Computed values

Formula	Space group	Theory	Energy of mixing from HgTe and HgS in the F-43m structure [meV/atom]
ordered HgTe0.5S0.5	P-4m2	PET-OMat-S+D3(BJ) (machine-learned potential)	21.34